- Pd$_2$GaSb, film with its surfaces parallel to the (100) planes, with a thickness of about 7 Å, orientation given in the ordered crystal's own axes: PBEsol DOS within ~0.2 eV of E$_F$ 0.444 states/eV per atom
- monoclinic BiAsSb$_2$S$_2$Te$_4$ (Cm): PBE+D3(BJ) D$_{calc}$ 6.368 g/cc, mean NN distance 2.742 Å, a-axis length 19.76 Å, b 4.111 Å, unit-cell edge length c 7.117 Å, lattice angle β of the conventional cell 96.15 °
- hexagonal ordered Ba$_{0.75}$Sr$_{0.25}$ (P6$_3$/mmc): PBE DOS within ~0.4 eV of E$_F$ 1.290 states/eV per atom
- gamma′-trinickel aluminide (Pm-3m): optB88-vdW net magnetization 0.16 μB per atom; vs expt.: saturation moment per atom = 0.0563 μB (magnetization measurement)
- orthorhombic TiVGe$_2$Si$_2$(1 1 0) (F222), d$_{slab}$ = 8.2 Å: LDA (remark: doubtful: it includes the strain energy of another functional's geometry) surface formation energy 2.35 J/m²
- stishovite (SiO2) (P42/mnm), F substituting for O, 1 in 16: r2SCAN (remark: doubtful) energy of substitution 5.19 eV
- trigonal Ge$_3$Si$_2$C (P3m1), substitutional Bi impurity at the Ge site (BiGe) (next to 3 Ge and 1 Si), 1 in every 12 substituted: PBE (remark: doubtful: it includes the strain energy of another functional's geometry) energy of substitution 1.78 eV
- magnesium telluride, film with its surfaces parallel to the (10-10) planes, thickness ≈ 7 Å, Se substituted for the outermost Te: PBEsol+D4 theoretical energy band gap 1.57 eV
- monoclinic Ca$_2$VN$_3$(0 0 1) (C2/c), d$_{slab}$ = 17.2 Å: PBE0 theoretical energy band gap 3.40 eV
- trigonal Sr$_2$H$_3$I (P-3m1), neutral Cu at an interstitial site ($\mathrm{Cu_{i}}$), 24 atoms per supercell, pure elements as reference: PBE E$_{form}$ 2.57 eV
- tetragonal LiAgSnAs$_2$ (P-4m2): LDA DOS within ~0.4 eV of E$_F$ 0.182 states/eV per atom
- B2 NiMn(1 1 0), d$_{slab}$ = 12.2 Å: SevenNet-0 (machine-learned potential) surface formation energy 1.46 J/m²
- orthorhombic HfTiNbN$_3$(0 1 0) (Imm2), d$_{slab}$ = 6.5 Å: r2SCAN WF 2.39 eV
- BaSrTi2O6 (Amm2), neutral O interstitial, 30-atom cell, from the pure elements: MACE-MPA-0 (machine-learned potential) E$_{form}$ 1.64 eV
- GeSi5N8 (Pm), neutral Si interstitial, 28-atom cell: PBE largest host-atom relaxation distance 2.626 Å
- rhombohedral SnSi$_4$C$_3$Ge$_2$(11-20) (R3m), d$_{slab}$ = 3.5 Å: PBE surface formation energy 0.54 J/m²